First-principles data

r2SCAN-D4//ωB97X-D3(BJ) run on abstraction reaction Al(CH3)3 + CH3 → Al(CH2)(CH3)2 + CH4 in the gas phase finished: reaction enthalpy at 298 K = -25.9 kJ/mol
RPBE//PBE0-D3(BJ) run on gas-phase reaction Pt(CH2CHCH2)2 → Pt(CH2CHCH2) + CH2CHCH2 (remark: not checked against measurements) finished: reaction enthalpy at 298 K = 322.9 kJ/mol
r2SCAN-D4//PBE0-D3(BJ) run on gas-phase reaction P(NMe2)3 + NH3 → P(NH2)(NMe2)2 + HNMe2 (remark: not checked against measurements) finished: reaction enthalpy at 298 K = 10.0 kJ/mol
r2SCAN-D4//PBE0-D3(BJ) run on gas-phase reaction Rh(MeCp)(cod) + NH3 → Rh(NH2)(cod) + MeCpH, cod: 1,5-cyclooctadiene (remark: not checked against measurements) finished: reaction enthalpy at 298 K = 199.6 kJ/mol
PBE0-D3(BJ)//ωB97X-D3(BJ) run on gas-phase ligand-exchange reaction WOCl4 + AlI3 → WOCl3I + AlClI2 (remark: not checked against measurements) finished: reaction enthalpy at 298 K = -0.1 kJ/mol
r2SCAN-D4//PBE0-D3(BJ) run on gas-phase reaction Al(N(CH3)2)(C2H5)2 → Al(N(CH3)2)(C2H5) + C2H5 (remark: not checked against measurements) finished: reaction enthalpy at 298 K = 289.5 kJ/mol
CCSD(T)//PBE0-D3(BJ) run on gas-phase reaction Mo(EtCp)2H2 + NH3 → Mo(EtCp)H2(NH2) + EtCpH (remark: not checked against measurements) finished: reaction enthalpy at 298 K = 231.3 kJ/mol
CCSD(T)//PBE0-D3(BJ) run on gas-phase reaction GaMe2(NMe2) → GaHMe2 + MeN=CH2 (remark: not checked against measurements) finished: reaction enthalpy at 298 K = 146.2 kJ/mol
r2SCAN-D4//ωB97X-D3(BJ) run on gas-phase ligand-exchange reaction In(CH3)3 + SiH2Cl2 → In(CH3)2Cl + SiH2ClCH3 (remark: not checked against measurements) finished: reaction enthalpy at 298 K = -80.9 kJ/mol
PBE0-D3(BJ)//ωB97X-D3(BJ) run on the gas-phase silylation AlCl3 + Si2H6 → Al(SiH3)Cl2 + SiH3Cl (remark: not checked against measurements) finished: reaction enthalpy at 298 K = 50.2 kJ/mol
ωB97M(2)//PBE0-D3(BJ) run on gas-phase reaction WEt5 → WHEt4 + C2H4 (remark: not checked against measurements) finished: reaction enthalpy at 298 K = 87.9 kJ/mol
PBE0-D3(BJ) run on the gas-phase reaction ScCp3 + HF → ScCp2F + CpH (remark: not checked against measurements) finished: reaction enthalpy at 298 K = -95.3 kJ/mol, reaction entropy at 298 K and 1 bar = 62 J/(mol K)